Within WC, AlGaIn₂Sb₂P₂ (space group No. 1) (remark: doubtful: it includes the strain energy of another functional's geometry) is found to have a mixing energy relative to In₂GaAlP₄ and In₂GaAlSb₄ in the I4̄ structure of 23.97 meV atom⁻¹.